Ga$_{2}$GeBi(110) surface in I-42d, No. 122, 4.2 Å thick film by HSE06 (remark: doubtful: it includes the strain energy of another functional's geometry) => surface formation energy 0.45 J/m2
Mg2ZnS2Se in Cmc21, (100) surface, 11.9 Å film by r²SCAN+D4 => surface formation energy 0.72 J/m2
V$_{3}$B$_{4}$(010) surface in Immm, No. 71, 6.0 Å thick film by LDA (remark: doubtful: it includes the strain energy of another functional's geometry) => surface formation energy 4.69 J/m2
Pt$_{3}$Sn$_{2}$(001) surface in Pnma, No. 62, 8.8 Å thick film by HISS (remark: doubtful: it includes the strain energy of another functional's geometry) => surface formation energy 0.98 J/m2
MgHg$_{2}$ZnTe$_{4}$(11-20) surface in R3m, No. 160, 9.0 Å thick film by r²SCAN+D4 (remark: doubtful: it includes the strain energy of another functional's geometry) => surface formation energy 0.29 J/m2
SrLaGa$_{2}$(010) surface in P2$_{1}$/m, No. 11, 4.3 Å thick film by PBEsol => surface formation energy 0.88 J/m2
VAu$_{8}$(001) surface in I4/mmm, No. 139, 4.0 Å thick film by PBEsol (remark: not the ground state) => surface formation energy 1.34 J/m2
LaZrPd$_{2}$(110) surface in P4/mmm, No. 123, 9.5 Å thick film by PBEsol => surface formation energy 1.12 J/m2
BaPt(11-20) surface in P6$_{3}$/mmc, No. 194, 5.0 Å thick film by r2SCAN => surface formation energy 0.55 J/m2
SrAgBiSe$_{3}$(010) surface in P2$_{1}$/m, No. 11, 8.4 Å thick film by LDA (remark: doubtful: it includes the strain energy of another functional's geometry) => surface formation energy 0.60 J/m2
FeNi4Al in C2/m, (100) surface, 7.6 Å film by MACE-MPA-0 (machine-learned potential) => surface formation energy 2.53 J/m2
InAu$_{3}$Sn(001) surface in Pmmn, No. 59, 9.8 Å thick film by PET-OMat-S (machine-learned potential) => surface formation energy 0.61 J/m2
TiTa$_{6}$Nb$_{2}$(11-20) surface in P-3m1, No. 164, 9.2 Å thick film by PBEsol => surface formation energy 2.46 J/m2
Zr$_{2}$ZnN(11-20) surface in R-3m, No. 166, 8.1 Å thick film by vdW-DF-cx (remark: doubtful: it includes the strain energy of another functional's geometry) => surface formation energy 2.33 J/m2
AlSiP3 in Pnma, (001) surface, 12.1 Å film by revTPSS (remark: doubtful: it includes the strain energy of another functional's geometry) => surface formation energy 0.73 J/m2
Sn$_{2}$Se$_{3}$(010) surface in Pnma, No. 62, 4.0 Å thick film by LDA (remark: doubtful: it includes the strain energy of another functional's geometry) => surface formation energy 0.31 J/m2
Ba6Pt2Au in P-31m, (10-10) surface, 20.5 Å film by HSE06 (remark: doubtful: it includes the strain energy of another functional's geometry) => surface formation energy 0.49 J/m2
ZnPo in F-43m, (110) surface, 6.7 Å film by optB86b-vdW (remark: doubtful: it includes the strain energy of another functional's geometry) => surface formation energy 0.35 J/m2
Pd$_{2}$NiSn$_{4}$(10-11) surface in R-3m, No. 166, 3.6 Å thick film by PBEsol => surface formation energy 0.89 J/m2
HfAu$_{5}$(010) surface in Cmmm, No. 65, 6.0 Å thick film by r²SCAN+SOC (remark: doubtful: it includes the strain energy of another functional's geometry) => surface formation energy 1.09 J/m2
BaScAu(100) surface in P4/nmm, No. 129, 12.0 Å thick film by BEEF-vdW (remark: doubtful: it includes the strain energy of another functional's geometry) => surface formation energy 0.71 J/m2
Y6RuSb2 in P-62m, (10-10) surface, 21.1 Å film by r²SCAN+SOC (remark: doubtful: it includes the strain energy of another functional's geometry) => surface formation energy 0.84 J/m2
Fe$_{3}$AlSi$_{2}$(110) surface in P4/mmm, No. 123, 3.9 Å thick film by r2SCAN => surface formation energy 1.78 J/m2
Ba$_{6}$Sr$_{8}$Ca(10-11) surface in R-3, No. 148, 8.6 Å thick film by PBEsol => surface formation energy 0.38 J/m2
scheelite-type YVO4 in I41/a, (101) surface, 9.1 Å film by r²SCAN+rVV10 => surface formation energy 1.29 J/m2
MgAu2Bi in P4/mmm, (110) surface, 9.7 Å film by r2SCAN => surface formation energy 0.59 J/m2
Co2Pt3Cu in P4/mmm, (101) surface, 10.4 Å film by PBEsol => surface formation energy 2.31 J/m2
La$_{2}$PtSn$_{2}$(010) surface in C2/m, No. 12, 7.0 Å thick film by r²SCAN+rVV10 (remark: doubtful: it includes the strain energy of another functional's geometry) => surface formation energy 1.34 J/m2
La2AsBi in R-3m, (10-10) surface, 7.7 Å film by r2SCAN => surface formation energy 1.13 J/m2
V$_{5}$Al$_{2}$(001) surface in C2/m, No. 12, 6.6 Å thick film by HSE06 (remark: doubtful: it includes the strain energy of another functional's geometry) => surface formation energy 2.63 J/m2
Nb$_{3}$TiC$_{2}$Ge$_{2}$(11-20) surface in P3m1, No. 156, 6.3 Å thick film by r²SCAN+SOC (remark: doubtful: it includes the strain energy of another functional's geometry) => surface formation energy 2.31 J/m2
MoCo$_{8}$(100) surface in I4/mmm, No. 139, 14.9 Å thick film by PBEsol => surface formation energy 2.93 J/m2